Simulation summary

Formula & Symmetry & System & Theory & Calculated band gap [eV] & experimental value \\
\hline
N4 Ti1 Y3 & No. 65 & keeping the Y$_3$ZrN$_4$ lattice & WC & 0.0 & - \\
Au2 Si1 Te4 Zn1 & No. 121 & - & LAK & 0.0 & - \\
Zr2InN & P63/mmc & -0.75% biaxial strain in the (0001) plane & HSE06 hybrid DFT & 0.0 & - \\
cubic BaSnO$_3$ & - & - & evGW0@r2SCAN & 3.0 & band gap = 3.1 eV (perovskite) \\
orthorhombic Sb$_2$Se$_3$ & No. 62 & biaxially strained by -1% in the (010) plane & evGW0@r2SCAN & 1.3 & unstrained Sb2Se3 (Pnma): band gap = 1.2 eV (300 K) \\
Cd2 Hg1 Se1 Te2 & No. 44 & - & r2SCAN-L & 0.3 & - \\
yavapaiite-type BaHfP$_2$O$_8$ & - & uniaxial ε_[001] = +1.5%, ε$_⊥$ = 0 & DD-PBE0+SOC & 8.6 & - \\
Pb5 Sn3 & No. 160 & - & DFT (PBEsol) & 0.0 & - \\
Br6 Cs1 In1 Sr1 & No. 149 & keeping the CsSrInCl$_6$ lattice & HSE06 hybrid DFT & 4.2 & - \\
Cd2 Pb2 S3 Te1 & No. 160 & - & HISS & 1.3 & - \\
Cd1 Mg2 O3 & No. 164 & external pressure of 2 GPa & HSE06 hybrid DFT & 3.7 & - \\
La3 Ru1 Zn2 & No. 123 & biaxially strained by -2.4% in the (001) plane & OFR2 & 0.0 & - \\
Bi1 Hg1 Na1 S4 & No. 82 & - & DD-RSH-CAM & 2.2 & - \\
BaSrCuAs2 & Cmc21 & +1.5% shear strain between [001] and [010] & HSE06 hybrid DFT & 0.0 & - \\
O9 Sr3 Y4 & No. 146 & - & HSE06 hybrid DFT & 5.2 & - \\
Al2 As1 Sb1 & No. 31 & - & HISS+SOC & 1.6 & - \\
As2 Be1 Mg3 O1 & No. 123 & - & HSE06 hybrid DFT & 0.3 & - \\
O4 P1 Ta1 & No. 8 & - & DFT (PBEsol) & 1.5 & - \\
Sc2 Se2 Te1 & No. 71 & biaxially strained by +0.5% in the (100) plane & HSE12 & 1.7 & - \\
H5 K1 Rb4 & No. 166 & biaxially strained by -3% in the (0001) plane & r2SCAN+D3(BJ) & 3.3 & - \\
Mg2 Pb2 Se3 Te1 & No. 8 & - & r2SCAN meta-GGA & 1.4 & - \\
Nb2MoCo & P4/mmm & +2.4% uniaxial strain along [001] & HSE06 hybrid DFT & 0.0 & - \\
Bi2 O6 Pb1 Sn1 & No. 146 & - & WC & 2.1 & - \\
CaAg3Ga2 & Cmmm & - & HSEsol+SOC & 0.0 & - \\